compound & symmetry & case & method & mean nearest-neighbor separation [angstrom] & mean distance d$_{avg}$ of the 4 nearest atoms from the P site [angstrom] \\
\hline
Ga$_{4}$Al$_{2}$P$_{5}$Sb & No. 6 & at the lattice parameters of Ga$_{4}$Al$_{2}$As$_{5}$Sb & DFT (PBEsol) & 2.447 & 2.460 \\